DFT results

Q: What does r2SCAN on HSE06 geometries give for H_i-N_O in A-type La2O3 (charge -1, spin 1/2, on the O site with 6 La at a mean 2.73 Å, about C3v symmetry, nucleus: La with 7 O at 2.36 to 2.82 Å, 4.23 Å from the atom with the most spin, mean of 3 alike) (remark: hardly checked against measurements for such a metal; this charge is never the stable one; the orbital term is left out, and may be large; the isotropic part lacks core polarization)?
A: The isotropic part of the ¹³⁹La hyperfine tensor is -9.11 MHz and the anisotropic ¹³⁹La hyperfine coupling constant b (A∥ = a + 2b) is 2.11 MHz.